First-principles data

wurtzite AlN (P6_3mc), Zr on the Al site paired with a N vacancy, charge q = 0, electron spin 1, symmetry ≈ Cs | r2SCAN on HSE06 geometries | total spin-up minus spin-down population of the Al atoms 0.74 electrons | total spin-up minus spin-down population of the N atoms 0.48 electrons | total spin-up minus spin-down population of the Zr atoms 0.78 electrons